Simulation summary

Crystal	System	Theory	Remark	Additional specific resistance due to the solute [fΩ m²]	Specific resistance (resistance × area) [fΩ m²]	1 − T̄ (T̄ = mean electron transmission probability) [%]	Conductance per area from the Landauer formula [×10¹⁵ S/m²]
Al at the Σ3 (112)[1-10] symmetric tilt grain boundary (coherent twin) in bcc Mo	substituting for Mo, 2.74 solute atoms per nm²	LAK + Landauer transport	the same calculation in r2SCAN missed its lab check on pure metals' clean boundaries; the solute hardly binds there; the solute's site lies off the boundary plane; may not be converged	0.246	0.922	51.5	0.5588
Si at the Σ5 (210)[001] symmetric tilt grain boundary in fcc Cu	substitutional (Cu replaced), solute loading 7.0 atoms per nm²	LAK + Landauer transport	the same calculation in r2SCAN missed its lab check on pure metals' clean boundaries; the solute changed the boundary's structure; may not be converged	0.27	0.415	32.3	0.7798
Cl solute at the (10-11)[1-210] STGB in hcp Ru	substitutional (Ru replaced), solute loading 7.6 atoms per nm²	LAK + Landauer transport	the same calculation in r2SCAN missed its lab check on pure metals' clean boundaries; the solute changed the boundary's structure; may not be converged	0.457	0.745	54.8	0.7355